Computed values

We ran r2SCAN on Ru2MoAl (space group P4/mmm) and found that its ρλ figure of merit along the worst transport axis is 41.6 ×10⁻¹⁶ Ω m². We ran r2SCAN on orthorhombic Ga2InPt (space group Cmcm, no. 63) and found that its ρλ figure of merit along the worst transport axis is 18.7 ×10⁻¹⁶ Ω m². When tetragonal N4TaTi4 (space group I4/m, no. 87) is calculated with r2SCAN, the ρλ figure of merit along the worst transport axis is 23.4 ×10⁻¹⁶ Ω m². We ran r2SCAN on orthorhombic Al4Sc3 (space group Immm, no. 71) and found that its ρλ figure of merit along the worst transport axis is 33.2 ×10⁻¹⁶ Ω m² and its spin polarization of the current is 23 %. We ran r2SCAN on orthorhombic AuCaGa4 (space group Cmcm, no. 63) and found that its ρλ figure of merit along the worst transport axis is 24.2 ×10⁻¹⁶ Ω m². When tetragonal Fe5PtRh2 (space group I4/mmm, no. 139) is calculated with r2SCAN, the ρλ figure of merit along the worst transport axis is 12.3 ×10⁻¹⁶ Ω m² and the spin polarization of the current is 63 %. We ran r2SCAN on tetragonal AgAu2In (space group I-4m2, no. 119) and found that its ρλ figure of merit along the worst transport axis is 11.3 ×10⁻¹⁶ Ω m². When orthorhombic Ge4Li4Sm3 (space group Immm, no. 71) is calculated with r2SCAN, the ρλ figure of merit along the worst transport axis is 55.8 ×10⁻¹⁶ Ω m². We ran r2SCAN on rhombohedral IrNi2Pt2 (space group R-3m, no. 166) and found that its ρλ figure of merit along the worst transport axis is 17.8 ×10⁻¹⁶ Ω m² and its spin polarization of the current is 26 %. When trigonal Au2Mg7 (space group P-3m1, no. 164) is calculated with r2SCAN, the ρλ figure of merit along the worst transport axis is 14.3 ×10⁻¹⁶ Ω m². When tetragonal BaCaIn2Rh (space group P4/mmm, no. 123) is calculated with r2SCAN, the ρλ figure of merit along the worst transport axis is 27.1 ×10⁻¹⁶ Ω m². When orthorhombic GeNi8P2 (space group Immm, no. 71) is calculated with r2SCAN, the ρλ figure of merit along the worst transport axis is 18.1 ×10⁻¹⁶ Ω m². We ran r2SCAN on tetragonal La8Sn5Te (space group I-4, no. 82) and found that its ρλ figure of merit along the worst transport axis is 56.4 ×10⁻¹⁶ Ω m² and its spin polarization of the current is 71 %. We ran r2SCAN+U on monoclinic BaFeO8P2 (space group C2/m, no. 12) and found that its ρλ figure of merit along the worst transport axis is 443 ×10⁻¹⁶ Ω m² and its spin polarization of the current is 99 %. When tetragonal Ru4Zn3 (space group I4/mmm, no. 139) is calculated with r2SCAN, the ρλ figure of merit along the worst transport axis is 37.3 ×10⁻¹⁶ Ω m². When tetragonal As2BaRuTa (space group I-4m2, no. 119) is calculated with r2SCAN, the ρλ figure of merit along the worst transport axis is 102 ×10⁻¹⁶ Ω m². We ran r2SCAN on orthorhombic MnPt2Rh (space group Cmmm, no. 65) and found that its ρλ figure of merit along the worst transport axis is 13.7 ×10⁻¹⁶ Ω m². We ran r2SCAN on tetragonal BiPd6Sc (space group P4/mmm, no. 123) and found that its ρλ figure of merit along the worst transport axis is 31.8 ×10⁻¹⁶ Ω m². We ran r2SCAN on orthorhombic Au2Cs5Pt (space group Pbam, no. 55) and found that its ρλ figure of merit along the worst transport axis is 126 ×10⁻¹⁶ Ω m². We ran r2SCAN on BaLa2Mg9 (space group R-3m) and found that its ρλ figure of merit along the worst transport axis is 21.7 ×10⁻¹⁶ Ω m². When tetragonal Au2SbTb5 (space group I4/mcm, no. 140) is calculated with r2SCAN, the ρλ figure of merit along the worst transport axis is 28.1 ×10⁻¹⁶ Ω m². When rhombohedral BIr3Mg (space group R-3m, no. 166) is calculated with r2SCAN, the ρλ figure of merit along the worst transport axis is 13.7 ×10⁻¹⁶ Ω m². We ran r2SCAN on tetragonal Al3CuPt4 (space group I4/mmm, no. 139) and found that its ρλ figure of merit along the worst transport axis is 20.3 ×10⁻¹⁶ Ω m². We ran r2SCAN on trigonal AgAlGa (space group P3m1, no. 156) and found that its ρλ figure of merit along the worst transport axis is 17.4 ×10⁻¹⁶ Ω m².